Simulation summary

r2SCAN+rVV10 predicts that the etch step (*Si)2(*SiH)CH + HCl(g) → (*Si)2CH2 + *SiHCl (HCl breaking the C-Si dimer bond; C in place of the reacting Si atom) on Si(100)-(2×1), with one H on each dimer atom (1.18 nm² cell) (remark: its k-points omit Γ, so the gap may be too wide) has a theoretical electronic gap of the starting thin slab model, counting surface states of 1.65 eV, a theoretical Eg of the thin slab at the TS, surface states included of 1.66 eV and a theoretical thin-slab band gap including surface states with the products adsorbed of 1.72 eV. r2SCAN+rVV10 predicts that the etch step (*O)3SiF + HF(g) + HF(g) → (*O)2SiF2 + *OH + HF(g) (HF breaking the Si-O back bond, with a second HF as the proton's relay) on amorphous SiO₂ surface with 1.4 free OH/nm² (at the Si atom initially bonded to one F (1.58 Å) and three O (1.63, 1.63, 1.65 Å), 1.65 Å bond cleaved, 1.45 nm² surface cell) (remark: one patch of a glass that a learned potential made; one site of one small amorphous model; other bonds change too; the surface is metastable, as it has a lower form) has a theoretical Eg of the thin slab at the TS, surface states included of 5.50 eV and a theoretical thin-slab E_gap incl. surface states after reaction and desorption of any volatile product of 5.84 eV.